r²SCAN-D4//ωB97X-D3(BJ) gives the gas-phase dissociative ionization e⁻ + CF3OCH3 → CF3OCH2 + H⁺ + 2 e⁻ (parent molecule: methyl trifluoromethyl ether) a thermochemical onset at 0 K of 17.66 eV.
ωB97M-V/SMD//B3LYP-D4 with no outer waters gives the aqueous [Sn(NH₂OH)(H₂O)₅]²⁺ ion (distorted pentagonal pyramidal, singlet, ligand bound by 1 O on N, protonated at amine N; ligand, in any protonation state: hydroxylamine) an E_HOMO of -9.836 eV, a LUMO level (possibly a diffuse orbital) of 0.543 eV, a Gibbs energy of solvation in a continuum solvent of -834.4 kJ/mol and a μ about the COM of 5.18 D.
PBEsol ΔSCF on r²SCAN+rVV10 geometries gives an N atom (in C16H36MgN4; bonded to 2 C and Mg; one of 2 alike) of reacted bis(N,N'-diisopropylacetamidinato)magnesium (turned into C16H36MgN4 (with H2 from the slab, on O)) on SiO₂(101) (α-cristobalite, single SiOH: 4.9 nm⁻²) (adsorption density 0.61 nm⁻²) (remark: its lab check passed, but had no case like this; other products may be lower) an EB(N 1s) (adsorbate-free surface E_vac = 0, calibrated to one experimental line) of 404.20 eV.
LAK on r²SCAN geometries predicts that an O atom (bonded to 1 In, 1 Ga and 1 Zn at 1.77 to 2.11 Å) in low-density a-InGaZnO₄ (ρ = 5.24 g/cm³) (quenched sample no. 7, free of defects) (remark: such values missed their lab check; a learned potential made the glass) has a ¹⁷O C_Q of 4.42 MHz.
DFT (r2SCAN) predicts that a Zn atom (bonded to 4 O; 3.21 Å from the defect) at an O vacancy holding one H (charge +1; as H on metal; the missing O was bonded to 3 In and 1 Zn; nearest metals In at 1.9 Å, Zn at 2.0 Å, In at 2.5 Å, In at 3.1 Å and Zn at 3.5 Å) in amorphous In-Ga-Zn oxide (In:Ga:Zn = 4:2:3) (remark: not checked against measurements; a learned potential made the glass; without the cell's charged background, about 0.2 eV higher per unit of positive charge; with the core hole its sign may differ) has a Zn 1s binding energy shift without final-state effects, relative to the Zn average in the defect-free film of -0.30 eV and an initial-state chemical shift of the Zn 1s XPS binding energy from the same atom's defect-free value of -0.40 eV.
r²SCAN on HSE06 geometries predicts that the (Vac_Si + Mg_Si) complex in 4H-SiC (4H polytype, charge +1, spin 3/2, on the quasi-cubic site of Si and the quasi-cubic site of Si, about C1 symmetry, nucleus: Si with 4 C at 1.86 to 1.88 Å, 1.86 Å from the atom with the most spin) (remark: a state with opposed spins is lower; the ground state is unsure; the isotropic part lacks core polarization) has a Si-29 contact hyperfine constant of 10.6 MHz and an anisotropic part b of the silicon-29 hyperfine interaction (where A∥ = a + 2b) of 0.50 MHz.
HISS predicts that a vanadium interstitial defect in zinc-blende Si₀.₅Ge₀.₅ [F4̄3m] (chemically ordered alloy, total spin moment of 3 μ_B in the +2 charge state and 4 μ_B in the +1 charge state) (remark: such values missed their lab check) has an emission linewidth at 0 K for electron capture by the +2 charge state of 0.05 eV and a full width at half maximum of the emission band at 0 K for hole capture at charge +1 of 0.05 eV.
RPBE//r²SCAN+rVV10 predicts that the etch step CHF3(g) → CF2 (near the surface, with no covalent bond to it) + F (on 1 Ti) + H (on 1 O) (CHF3 breaking its C-F bond) on bare TiO₂ anatase (001) (1.28 nm^2 surface supercell) (remark: not checked against measurements; a higher saddle may lie on the way; the saddle covers only a later part of the step) has an activation energy Ea, referenced to the adsorbed state of 0.50 eV, an energy of the TS referenced to the separated reactants of 0.60 eV and a highest overall barrier between any state and a later state on the energy profile of 0.60 eV.
DFT (r2SCAN) gives S on Si's site in diamond cubic Si [Fd-3m] (in its lowest form at each charge) a trap level Et − Ev (+/0) of 0.57 eV, a pressure dependence of the (+1/0) level above EV, d(ET − EV)/dP of -8 meV/GPa and a d[EC − ε(+1/0)]/dP of -10 meV/GPa. Measurements on Si (Fd-3m) find a defect level below the conduction band of 0.29 eV (for S, donor, substitutional site).
transition-state theory on rev-vdW-DF2//r²SCAN+rVV10 predicts that the reaction O-H* + HfCl4 → O-HfCl3* + HCl at a full inhibitor layer of (dimethylamino)trimethylsilane (bound by SiMe3(NMe2) + H* → SiC3H9* + C2H7N; 2.0 per nm²) on β-Si₃N₄(0001) surface terminated with 6.0 OH nm⁻² and 6.0 NH nm⁻² (in-plane cell area 1.50 nm², pressure of the gas 10 Pa) (remark: not checked against measurements; from a constrained structure, not a true saddle; the slab has a lower form; with estimated vibrations) has a log₁₀ of the net reaction rate per surface site (s⁻¹) at 150 °C, side reactions ignored of -14.5, a log₁₀ of the net reaction rate per surface site (s⁻¹) at 250 °C, side reactions ignored of -11.9 and a log₁₀ of the net reaction rate per surface site (s⁻¹) at 350 °C, side reactions ignored of -10.2.
B3LYP-D4/C-PCM with 12 explicit outer waters gives [Ni(NH₃)₃(OH)(H₂O)₂]+ (solvent: water) (octahedrally coordinated, triplet spin state) an avg. d(Ni–NH3) of 2.118 Å, an average nickel–hydroxide bond distance of 2.086 Å, an average Ni–OH₂ bond length of 2.193 Å, a H-bond count with outer waters (solute as donor) of 8 and a total number of HBs accepted from the outer solvating waters of 4.
ωB97M-V//ωB97X-D3(BJ) predicts that the reactant-side complex (gas-phase protolysis, TaF₅ + H₂O₂ → Ta(OOH)F₄ + HF) (spin multiplicity 1) (remark: not checked against measurements) has an enthalpy change from the free reactants at 298 K of -82.4 kJ/mol.
RPBE ΔSCF on r²SCAN+rVV10 geometries predicts that an I atom (bonded to 3 W of the surface) of reacted EtI (split into C2H5 (on W) and I (on W)) on pristine tungsten (110) substrate (adsorption density 0.88 nm⁻²) (remark: not checked against measurements; other products may be lower) has a core-level I 3d5/2 binding-energy shift (relative to I bonded to C in gaseous EtI, after adding the adsorbate-free surface's work function) of -1.39 eV.
optB88-vdW//rev-vdW-DF2 predicts that the reaction Ir(Me-amd)(CO)2(g) + 1/2 O3(g) → Ir(s) + CH3NC(CH3)NCH2(g) + 2 CO(g) + 1/2 O2(g) + 1/2 H2O(g) (Me-amd: N,N'-dimethylacetamidinate) (remark: this method missed its lab check, putting depositions too far uphill) has a reaction energy (electronic) of 0.68 eV, a thermodynamic driving force as ΔG of reaction at 200 °C, each gas at 1 bar of -1.20 eV, a thermodynamic driving force as ΔG of reaction at 300 °C, each gas at 1 bar of -1.55 eV and a thermodynamic driving force as ΔG of reaction at 400 °C, each gas at 1 bar of -1.90 eV.
r²SCAN with a full core hole gives an O atom (neighbours Ga at 1.82 Å (which has 4 O), Ga at 1.87 Å (4 O), Zn at 2.02 Å (5 O)) in amorphous indium gallium zinc oxide with an atomic ratio of In:Ga:Zn = 1:1:4 (defect-free cell from quench 2, reconstructed into a lower-energy geometry, 1 eV spectral smearing, energy scale anchored to the experimental peak of ZnO) (remark: such values missed their lab check; a learned potential made the glass) an O K-edge absorption onset at a cross section of 0.25 Mb of 532.18 eV, an O K-edge XAS centroid (528–548 eV) of 538.84 eV, a X-ray absorption peak energy Ep (O K edge, 1st of 3 peaks) of 535.1 eV, a hν at the 2nd of 3 O K-edge absorption maxima of 537.6 eV and an O K-edge XANES peak position (peak 3 of 3) of 544.0 eV.
r²SCAN on r²SCAN+rVV10 geometries predicts that a free-standing (101) film of 8 cation layers cut from polar orthorhombic (Pca21) ZrO2 (polar axis c, with 3 NH3 taken up on each face per 37 Å² cell) (remark: not checked against measurements) has an energy of the parent bulk crystal relative to the bulk monoclinic (P21/c) phase of 50.0 meV per cation.
ωB97M-V/SMD//B3LYP-D4 with 12 explicit outer waters gives the complexation reaction [TiF₅(H₂O)]²⁻ + F⁻ = [TiF₆]³⁻ + H₂O in water (remark: this method missed its lab check; the method's mean absolute error on like measurements is 1.8 log units) a lg K for complex formation at 25 °C of -1.6 and a standard reaction Gibbs energy at 25 °C of 9.0 kJ/mol.
CCSD(T)//ωB97X-D3(BJ) predicts that gaseous Hf(O)H (name: hydridooxohafnium) (remark: not checked against measurements) has an IE_v of 7.35 eV, an adiabatic IP (cation undergoes rearrangement) of 7.42 eV, an EA_v of 1.62 eV, an adiabatic electron affinity of 1.69 eV and a VDE (anion) of 1.71 eV.
transition-state theory on r²SCAN+rVV10 gives the reaction MoO2Cl2 → MoO2Cl* + Cl* at a full inhibitor layer of butylphosphonic acid (bound by BuPO3H2 → PC4H10O3* + ½ H2; 5.7 per nm²), less one molecule per cell, on bare Ru(0001) (1.57 nm² cell, gas at 10 Pa) (remark: not checked against measurements; from a constrained structure, not a true saddle; the product can fall back, so it assumes a further step that takes 1 s; the reference layer relaxed to a lower form; with estimated vibrations) a log₁₀ of the net reaction rate per surface site (s⁻¹) at 250 °C, side reactions ignored of -3.2, a log₁₀ of the net reaction rate per surface site (s⁻¹) at 400 °C, side reactions ignored of -2.5 and a log₁₀ of the net reaction rate per surface site (s⁻¹) at 550 °C, side reactions ignored of -2.0.
B2GP-PLYP-D3(BJ)//ωB97X-D3(BJ) predicts that the gas-phase ion-pair formation e⁻ + RuO2Br → RuOBr⁺ + O⁻ + e⁻ (remark: not checked against measurements; a ground state's spin is unsure) has a thermochemical onset at 0 K of 12.78 eV.
DFT (PBEsol) gives the Caᵢ defect in wurtzite AlN (ground-state configuration along the migration path) (remark: not checked against measurements) a relaxation volume (charge state +2, electron reservoir at the VBM) of 19.5 Å³ and a relaxation volume in charge state +2 with the Fermi level at the conduction band minimum of 32.7 Å³.
DD-RSH-CAM predicts that the Alᵢ defect in zinc-blende GaP (remark: a lower state may be missing; a further charge may be stable; this method missed its lab check) has a maximum stable charge state, q_max of 3 e and a minimum stable charge q_min of -1 e.
DFT (r2SCAN) predicts that Si substituting for Co at the coincidence interface of B20 CoSi(001) with Ti(0001) (1.15 nm² per antisite atom, 6:15 coincidence of surface unit cells, 0° in-plane rotation, strain in Ti of 3.4% and -0.5%) (remark: this method missed its lab check; an idealized interface, with no sites tried inside the Ti; the partner has distorted; a lower, rearranged form isn't counted; may not be fully relaxed; the host has moments that may be an artifact; the interface was relaxed in a higher electronic state; the conductor would break within itself first) has a per-antisite change in the ideal work of separation (Rice–Wang), CoSi fracture surface, negative if embrittling of -0.31 eV and a change in the ideal work of separation per unit area, antisite on the CoSi fracture surface of -0.04 J/m^2.
ωB97M-V//ωB97X-D3(BJ) gives the formation of the HfClBr⁺/Br⁻ ion pair in electron collisions with free HfClBr₂ molecules (remark: not checked against measurements) a thermochemical onset at 0 K of 8.66 eV.
DFT (r2SCAN) predicts that an additional F atom in a-Mo₂C (in one cell, at the highest saddle of the easiest endless path, with nearby atoms Mo 2.04, Mo 2.06, Mo 2.24, Mo 2.36, Mo 2.49 Å away, without zero-point energy) (remark: not checked against measurements; a most stable site has a host atom moved to another place, and a lower one may have been missed; an unconverged hop may be higher; for H in metallic glasses such barriers are mostly above the measured ones; a learned potential made the glass) has a diffusion activation energy of 1.84 eV.
DFT (LDA) gives zinc blende Al0.75Sc0.25N with Si on 12.5% of the cation sites and compensating vacancies on 4.17% of the cation sites (stress-free, one quasi-random Al28Sc12Si6N48 cell) (remark: the same calculation in HSE06 missed its lab check) a computed VBM–CBM gap (counting any defect levels) of 1.76 eV.
ωB97M-V//ωB97X-D3(BJ) gives gaseous Sn(CF3)⁻ (anion of: (trifluoromethyl)tin) a multiplicity of the electronic ground state of 3.
DFT (r2SCAN) gives a Ga atom (bonded to 4 O at 1.79 to 1.89 Å) in amorphous In-Ga-Zn oxide (In:Ga:Zn = 1:3:2) (defect-free, quenched sample 7) (remark: such values missed their lab check; a learned potential made the glass) a ⁷¹Ga QCC (C_Q) of -24.9 MHz and a η (EFG) of 0.42.
PBEsol ΔSCF on r²SCAN+rVV10 geometries gives a surface O atom (bonded to 4 Zn; 2.0 Å below the surface's top heavy atom; one of 6 alike) of fluorinated wurtzite ZnO(0001), with 5.6 bridging F per nm² (remark: its lab check passed, but had no case like this; the slab has an unscreened polarization field; the slab's own field lowers the top's lines by roughly 0.2 eV against the substrate's) an O 1s relative binding energy (substrate line set to zero) of -0.18 eV.
transition-state theory on PBE0-D3(BJ) gives the gas-phase reaction NbCl5 + H2 → NbHCl4 + HCl (remark: not checked against measurements) a lg(k′/s⁻¹) at 200 °C and 100 Pa coreactant partial pressure, pseudo-first-order of -6.6, a lg(k′/s⁻¹) at 300 °C and 100 Pa coreactant partial pressure, pseudo-first-order of -4.7 and a lg(k′/s⁻¹) at 400 °C and 100 Pa coreactant partial pressure, pseudo-first-order of -3.4.
r²SCAN-D4//ωB97X-D3(BJ) predicts that gaseous NiOCl⁻ (triplet, anion of: chlorooxonickel) (remark: the singlet is spin-contaminated, so the true gap is probably about twice this) has an electronic energy of the singlet state with respect to the triplet state of 0.43 eV.
DFT (PBEsol) gives Ni substituting for Si at the coincidence interface of Pnma NiSi(010) with Ta-terminated WC-type TaN(0001) (Γ = 1/1.42 nm⁻² (antisite atoms), 5:19 surface-cell registry, azimuthal rotation 7.4°, TaN strained 3.5% and -3%) (remark: not checked against measurements; an idealized interface, with no sites tried inside the TaN) a segregation energy at the most stable site, relative to a substitutional site in bulk NiSi (negative = favorable segregation) of -1.77 eV.